At the PBE level, HfZr2W3N6 (space group P-6) (remark: doubtful: it includes the strain energy of another functional's geometry) shows an energy of mixing from HfWN2 and ZrWN2 in the P-6 structure of 11.85 meV/atom.